Computed values

InAl$_7$N$_8$ (Cm), Ag interstitial defect (Ag$_{\mathrm{i}}$), atomically ordered alloy
functional: DD-RSH-CAM
remark: a lower state may be missing; less sure for a partly filled d or f shell; this method missed its lab check
(2+/+) thermodynamic transition level above the valence band edge: 0.79 eV
(2+/+) thermodynamic transition level below the conduction band edge: 4.43 eV
(+/-) thermodynamic transition level above the valence band edge: 5.04 eV
(+/-) thermodynamic transition level below the conduction band edge: 0.18 eV

substitutional N at the O site in a-InGaZnO with In:Ga:Zn = 5:1:6, O position, pre-defect bond distances (Å): 1.97 (Zn), 2.05 (In), 2.12 (In), 2.33 (Zn)
functional: HSE
remark: a learned potential made the glass; not checked against measurements, and a related check on crystals missed; one site in one model
(+/-) thermodynamic transition level above the valence band edge: 1.52 eV

wurtzite AlN, Pd atom occupying an Al lattice site (Pd$_{\mathrm{Al}}$), ground-state structure at each charge state q
functional: r²SCAN
remark: not checked against measurements
acceptor ionization energy (0/-): 2.14 eV
pressure coefficient of the (0/-1) charge transition level with respect to the valence band edge: 8 meV/GPa
pressure coefficient of the depth of the (0/-1) charge transition level below the conduction band edge: 34 meV/GPa

monoclinic HfO$_2$ (P2$_1$/c), N atom occupying an O lattice site (N$_{\mathrm{O}}$), 3-fold Hf-coordinated O site, mean distance 2.08 Å, total magnetic moment 1 μB for q = +4 and 0 μB for q = +3, metastable configuration for q = +3
functional: HSE
remark: it has rearranged away from the named sites; one charge is never the lowest (negative U)
(4+/3+) thermodynamic transition level above the valence band edge: 1.65 eV
(4+/3+) thermodynamic transition level below the conduction band edge: 4.07 eV

MgAl$_2$O$_4$ spinel (Fd$\bar{3}$m), Cr atom occupying a Mg lattice site (Cr$_{\mathrm{Mg}}$)
functional: DD-RSH-CAM
remark: less sure for a partly filled d or f shell; the host's gap may be too wide; this method missed its lab check
(2+/+) thermodynamic transition level above the valence band edge: 2.81 eV
(2+/+) thermodynamic transition level below the conduction band edge: 6.43 eV
(+/0) thermodynamic transition level above the valence band edge: 4.78 eV
donor ionization energy (+/0): 4.45 eV
acceptor ionization energy (0/-): 7.97 eV
(0/-) thermodynamic transition level below the conduction band edge: 1.27 eV

alpha-quartz SiO$_2$, C interstitial defect (C$_{\mathrm{i}}$), spin magnetic moments of 0 and 1 μB in charge states +2 and +1, respectively
functional: HISS
remark: the same atoms are lower as another defect; one charge is never the lowest (negative U); this method missed its lab check
(2+/+) thermodynamic transition level above the valence band edge: 3.70 eV
(2+/+) thermodynamic transition level below the conduction band edge: 5.28 eV

cubic SrTiO3 (Pm-3m), Cl on O's site
functional: HSE06 + a hydrogenic model with r2SCAN's band mass
remark: the host's gap is unsure; this method missed its lab check
(+/0) thermodynamic transition level above the valence band edge: 3.33 eV
donor ionization energy (+/0): 0.00 eV

an adatom of Si on free-standing monolayer 2H-WS2
functional: HSE
remark: the carrier is lower when delocalised; such values missed their lab check
acceptor ionization energy (0/-): 2.73 eV
(0/-) thermodynamic transition level below the conduction band edge: -0.37 eV
(0/-1) transition level referenced to vacuum: -3.38 eV

corundum-type Ga$_2$O$_3$, Cl interstitial defect (Cl$_{\mathrm{i}}$)
functional: DD-RSH-CAM
remark: a lower state may be missing; the guest may have taken a host atom's site; the host's gap may be too wide; this method missed its lab check
(+/-) thermodynamic transition level above the valence band edge: 4.16 eV
(+/-) thermodynamic transition level below the conduction band edge: 1.74 eV

C (Fd-3m), Ga on C's site, net spin 1 μB at charge 0 and 0 μB at charge -1
functional: DD-r2SCAN
acceptor ionization energy (0/-): 1.13 eV
(0/-) thermodynamic transition level below the conduction band edge: 4.46 eV

phosphorus atom replacing sulfur in a free-standing 2H-MoS$_2$ monolayer
functional: HSE
remark: such values missed their lab check
acceptor ionization energy (0/-): 0.75 eV
(0/-) thermodynamic transition level below the conduction band edge: 1.47 eV
(0/-1) transition level referenced to vacuum: -5.62 eV

HfZrO$_4$ (Pc), vacancy on the Zr sublattice (V$_{\mathrm{Zr}}$), μ$_{tot}$(q = -3) = 1 μB, μ$_{tot}$(q = -4) = 0 μB, q = -4 in a metastable atomic configuration
functional: DD-r2SCAN
remark: one charge is never the lowest (negative U)
(3-/4-) thermodynamic transition level above the valence band edge: 2.26 eV
(3-/4-) thermodynamic transition level below the conduction band edge: 4.07 eV

beta-Si3N4 (P63/m), C on N's site, on the 2c site with 3 Si neighbours at a mean 1.73 Å
functional: HSE
remark: the host's gap may be too narrow; not checked against measurements
(+/0) thermodynamic transition level above the valence band edge: 1.12 eV
donor ionization energy (+/0): 4.64 eV
acceptor ionization energy (0/-): 2.46 eV
(0/-) thermodynamic transition level below the conduction band edge: 3.31 eV

zinc-blende SiGe, Fe atom occupying a Si lattice site (Fe$_{\mathrm{Si}}$), alloy with ordered site occupancy, spin-only moment 5 μ_B at charge state -1, 4 μ_B at charge state -2
functional: HSE
(-/2-) thermodynamic transition level above the valence band edge: 0.88 eV
(-/2-) thermodynamic transition level below the conduction band edge: 0.21 eV

LiNbO3-type LiTaO$_3$, Al atom occupying a Ta lattice site (Al$_{\mathrm{Ta}}$)
functional: G0W0@r2SCAN + r2SCAN relaxation energies
remark: a charge may not be stable; the host's gap is unsure; the carriers probably lie mostly on the host's atoms; not converged with the cell's size; not checked against measurements
(2+/+) thermodynamic transition level above the valence band edge: 1.58 eV

Ge on Sn's site in free-standing monolayer 1T-SnS2
functional: HSE
remark: the defect holds the carrier little better than the perfect sheet does; one charge is never the lowest in HSE06 (negative U); such values missed their lab check
(+/0) thermodynamic transition level above the valence band edge: -0.12 eV
donor ionization energy (+/0): 2.64 eV
(+1/0) transition level referenced to vacuum: -7.56 eV

bixbyite Dy$_2$O$_3$, C atom occupying an O lattice site (C$_{\mathrm{O}}$)
functional: G0W0@r2SCAN + r2SCAN relaxation energies
remark: an unsure finite-size correction; a charge may not be stable; the host's gap may be too narrow; not converged with the cell's size; not checked against measurements; 4f levels left out
(4+/3+) thermodynamic transition level above the valence band edge: 2.72 eV

GaAl7N8 (Cm), Si on Ga's site, an ordered alloy
functional: r2SCAN with HSE06 band edges + a hydrogenic model with r2SCAN's band mass
remark: the host's gap may be too narrow; this method missed its lab check
(+/0) thermodynamic transition level above the valence band edge: 5.17 eV
donor ionization energy (+/0): 0.06 eV

anatase TiO2 (I41/amd), Sc on Ti's site
functional: r2SCAN with HSE06 band edges
remark: less sure for a partly filled d or f shell; the host's gap is unsure; this method missed its lab check
(3+/-) thermodynamic transition level above the valence band edge: 0.72 eV
(3+/-) thermodynamic transition level below the conduction band edge: 2.91 eV

monoclinic ZrO$_2$, Pd interstitial defect (Pd$_{\mathrm{i}}$)
functional: G0W0@r2SCAN + r2SCAN relaxation energies
remark: a lower state may be missing; less sure for a partly filled d or f shell; an unsure finite-size correction; a charge may not be stable; the host's gap may be too narrow; not converged with the cell's size; not checked against measurements
(3+/2+) thermodynamic transition level above the valence band edge: 0.06 eV

NH2 on Se's site in free-standing monolayer 2H-WSe2
functional: rev-vdW-DF2
remark: such values missed their lab check
(+/0) thermodynamic transition level above the valence band edge: 0.99 eV
donor ionization energy (+/0): 0.61 eV
(+1/0) transition level referenced to vacuum: -4.33 eV
acceptor ionization energy (0/-): 1.67 eV
(0/-) thermodynamic transition level below the conduction band edge: -0.07 eV
(0/-1) transition level referenced to vacuum: -3.64 eV

antimony adatom on a single layer of GaS in vacuum, with no substrate
functional: rev-vdW-DF2
remark: such values missed their lab check
(2+/+) thermodynamic transition level above the valence band edge: -0.68 eV
(2+/+) thermodynamic transition level below the conduction band edge: 3.11 eV
(+2/+1) transition level referenced to vacuum: -7.13 eV
(+/0) thermodynamic transition level above the valence band edge: 1.06 eV
donor ionization energy (+/0): 1.37 eV
(+1/0) transition level referenced to vacuum: -5.39 eV

ceria (CeO$_2$), W interstitial defect (W$_{\mathrm{i}}$)
functional: r2SCAN with HSE06 band edges
remark: a lower state may be missing; spin-orbit coupling matters here, and is left out; less sure for a partly filled d or f shell; r2SCAN misplaces the host's 4f levels; an unsure finite-size correction; a charge may not be stable; the host's gap may be too narrow
(4+/3+) thermodynamic transition level above the valence band edge: 1.90 eV
(4+/3+) thermodynamic transition level below the conduction band edge: 1.73 eV

rutile MgF$_2$, As atom occupying a F lattice site (As$_{\mathrm{F}}$)
functional: G0W0@r2SCAN + r2SCAN relaxation energies
remark: the host's gap may be too narrow; not converged with the cell's size; not checked against measurements
(-/2-) thermodynamic transition level above the valence band edge: 9.78 eV

3C-GaP, O atom occupying a P lattice site (O$_{\mathrm{P}}$), spin magnetic moments of 1 and 0 μB in charge states 0 and -1, respectively
functional: DD-r2SCAN
acceptor ionization energy (0/-): 1.52 eV
(0/-) thermodynamic transition level below the conduction band edge: 0.84 eV

InGaZnO$_4$ (P2/m), complex formed by a vacancy on the O sublattice and a vacancy on the Zn sublattice (V$_{\mathrm{O}}$–V$_{\mathrm{Zn}}$), cation-ordered structure, O site coordinated by 2 Ga + 2 Zn, average distance 1.99 Å, total magnetic moment 0 μB for q = +2 and 1 μB for q = +1, metastable configuration for q = +1
functional: HISS
remark: one charge is never the lowest (negative U); this method missed its lab check
(2+/+) thermodynamic transition level above the valence band edge: 3.68 eV
(2+/+) thermodynamic transition level below the conduction band edge: 0.36 eV

hexagonal La$_2$O$_3$ (P$\bar{3}$m1), Mo interstitial defect (Mo$_{\mathrm{i}}$)
functional: HSE
remark: a lower state may be missing; less sure for a partly filled d or f shell; r2SCAN misplaces the host's 4f levels; the host's gap may be too narrow; this method missed its lab check
(4+/3+) thermodynamic transition level above the valence band edge: 2.21 eV
(4+/3+) thermodynamic transition level below the conduction band edge: 3.07 eV
(+/0) thermodynamic transition level above the valence band edge: 4.07 eV
donor ionization energy (+/0): 1.20 eV

4H-SiC (P6$_3$mc), S atom occupying a C lattice site (S$_{\mathrm{C}}$), h configuration on the C sublattice, M(q = +1) = 1 μ_B, M(q = 0) = 0 μ_B
functional: HSE
(+/0) thermodynamic transition level above the valence band edge: 2.77 eV
donor ionization energy (+/0): 0.37 eV
measured: SiC (4H, P63mc): defect level below the conduction band = 410 meV (for S, donor, cubic site (assignment uncertain), Hall effect)

wurtzite GaN, W interstitial defect (W$_{\mathrm{i}}$), μ$_{tot}$(q = +2) = 2 μB, μ$_{tot}$(q = +1) = 1 μB, q = +2 in a metastable atomic configuration
functional: r²SCAN
remark: this method missed its lab check
(2+/+) thermodynamic transition level above the valence band edge: 1.65 eV
(2+/+) thermodynamic transition level below the conduction band edge: 0.72 eV

an adatom of O on free-standing monolayer ZrNCl (β)
functional: r2SCAN+rVV10
remark: the same atoms are lower as another defect; one charge is never the lowest in HSE06 (negative U); such values missed their lab check
acceptor ionization energy (0/-): 2.14 eV
(0/-) thermodynamic transition level below the conduction band edge: 0.05 eV
(0/-1) transition level referenced to vacuum: -4.81 eV

excess Sr atom in non-crystalline Si$_3$N$_4$, lowest-energy site per supercell, averaged over supercells
functional: PBEsol on r2SCAN geometries
remark: not checked against measurements; a learned potential made the glass; the guest binds to a flaw of the glass in some cells; a charge between them is left out, as it didn't stay on the guest
(2+/0) thermodynamic transition level above the valence band edge: 1.22 eV

α-GeSe (Pnma), C on Se's site
functional: r2SCAN+rVV10 with HSE06 band edges
(0/2-) thermodynamic transition level above the valence band edge: 0.24 eV
(0/2-) thermodynamic transition level below the conduction band edge: 1.12 eV